DFT results

Crystal, Symmetry, Theory, Shear modulus (VRH average) [GPa], E_Hill [GPa], C11 [GPa], C12 [GPa], C44 [GPa], νH
Fe4Co8Ga3Si, "Pm-3m, cubic", PET-OMat-S (machine-learned potential), 84.78, 221.7, 250.8, 162.3, 130.7, 0.307